DFT results

Compound; Space group; Case; Theory; Remark; Formation energy per atom [eV/atom]; experiment
Ag2GeMnS4; #121; -; DFT (PBE); "not the ground state; doubtful: it includes the strain energy of another functional's geometry"; -0.22; -
2H-SiC; P63mc; started as wurtzite; DFT (r2SCAN); doubtful: it includes the strain energy of another functional's geometry; -0.35; SiC (cubic, beta, F-43m): formation enthalpy = -65.3 kJ/mol, or -0.338 eV/atom (298.15 K)
AsFLi4; #166; -; DFT (PBE); -; -1.31; -
chalcopyrite ZnSnAs2; I-42d; -; DFT (PBEsol); doubtful: it includes the strain energy of another functional's geometry; -0.14; formation enthalpy = -58.6 kJ/mol